Computed values

When Y₂La₃CaSe₆ in C2/m is calculated with r2SCAN+rVV10, the Re(ε) at 633 nm is -0.96 and the imaginary dielectric function ε2(633 nm) is 3.1. We ran r2SCAN on InNiLa₂ in P4/mmm and found that its Re(ε) at 633 nm is -2.8 and its imaginary dielectric function ε2(633 nm) is 24. We ran r2SCAN on GaY₃S₂ in Immm and found that its Re(ε) at 633 nm is 0.96 and its imaginary dielectric function ε2(633 nm) is 11. We ran r2SCAN on Zn₇Ni₅La in Imm2 and found that its Re(ε) at 633 nm is -6.2 and its imaginary dielectric function ε2(633 nm) is 20. When RuLaGeO in P4/nmm is calculated with r2SCAN+rVV10, the Re(ε) at 633 nm is 8.6 and the imaginary dielectric function ε2(633 nm) is 4.3. When IrLa₈Se₄S₃ in R3̄m is calculated with r2SCAN+rVV10, the Re(ε) at 633 nm is 0.32 and the imaginary dielectric function ε2(633 nm) is 4.1. When V₃C in Cmcm is calculated with r2SCAN, the Re(ε) at 633 nm is 5.9 and the imaginary dielectric function ε2(633 nm) is 27. We ran r2SCAN on Ba2PdCu3Ge4 in P-4m2 and found that its Re(ε) at 633 nm is -7.9 and its imaginary dielectric function ε2(633 nm) is 12. When Au₅Ag₂La₄ in P2/m is calculated with r2SCAN, the Re(ε) at 633 nm is -7.2 and the imaginary dielectric function ε2(633 nm) is 11. When NbVCP in P63mc is calculated with r2SCAN, the Re(ε) at 633 nm is 0.59 and the imaginary dielectric function ε2(633 nm) is 20. When Ga₂Ta₂Y in I4/mmm is calculated with r2SCAN, the Re(ε) at 633 nm is 2.5 and the imaginary dielectric function ε2(633 nm) is 12. We ran r2SCAN on Dy in Im-3m and found that its Re(ε) at 633 nm is 1.6 and its imaginary dielectric function ε2(633 nm) is 13. We ran r2SCAN on Sc4NiGe3 in Pmm2 and found that its Re(ε) at 633 nm is 1.5 and its imaginary dielectric function ε2(633 nm) is 15. When InPt₄Y in F4̄3m is calculated with r2SCAN, the Re(ε) at 633 nm is 8.5 and the imaginary dielectric function ε2(633 nm) is 27. When Zn₂Ta in P6₃/mmc is calculated with r2SCAN, the Re(ε) at 633 nm is -4.2 and the imaginary dielectric function ε2(633 nm) is 20. When arsenic monoselenide (AsSe) in Pmma is calculated with r2SCAN+rVV10, the Re(ε) at 633 nm is 5.2 and the imaginary dielectric function ε2(633 nm) is 3.3.